Calculated properties

1. ordered Ga$_{0.4}$Al$_{0.6}$As in Cm: HSE03 K$_0$ 73 GPa
2. Hf-Zr-Ga compound HfZrGa in P4/nmm: DFT (PBEsol) K$_0$ 114 GPa
3. tungsten titanium carbide WTiC$_2$ in Amm2: PET-OMat-S (machine-learned potential) K$_0$ 276 GPa
4. ordered Hg$_{0.6}$Zn$_{0.4}$Te in Imm2: PET-MAD-S 1.6 (machine-learned potential) K$_0$ 43 GPa
5. Ge3SeTe2 in Immm: PET-OMAD-S (machine-learned potential) K$_0$ 57 GPa
6. ZnInAlSeTe3 in P1: HSE12 K$_0$ 32 GPa
7. silver tin antimonide Ag$_4$SnSb in P4/mmm: hybrid DFT (HSE06) K$_0$ 73 GPa
8. BAl$_3$P$_3$As in Pmm2: PET-OMAD-S (machine-learned potential) K$_0$ 92 GPa
9. Li$_2$TlSbO$_4$ in I-42m: GAM K$_0$ 45 GPa
10. Ag$_3$VS$_2$Te$_2$ in Cmm2: PET-MAD-S 1.6 (machine-learned potential) K$_0$ 21 GPa
11. HfZrN$_2$O in I4mm: BEEF-vdW K$_0$ 152 GPa
12. BaSrZn in F-43m: DFT (PBEsol) K$_0$ 17 GPa
13. indium bismuth selenide In$_2$Bi$_2$Se$_5$ in P-3m1: SevenNet-0+D3(BJ) (machine-learned potential) K$_0$ 48 GPa
14. Mn-Rh-In compound Mn$_2$RhIn in F-43m: hybrid DFT (HSE06) (remark: not the ground state) K$_0$ 117 GPa
15. Ta2NbCo6Cu3 in Immm: PET-OMat-S (machine-learned potential) K$_0$ 208 GPa
16. beryllium silver vanadium oxide BeAgVO$_4$ in I-4: DFT (LDA) K$_0$ 90 GPa